Calculated properties

Within r²SCAN, the ordered Hg₀.₈Cd₀.₂Te₀.₂Se₀.₈ (100) surface in I4̄m2 is found to have a surface energy γ of 0.21 J/m². the TaWB (211) surface in P4/mbm was studied in r²SCAN (remark: perhaps lowered by a distortion), where its surface energy γ equals 3.41 J/m².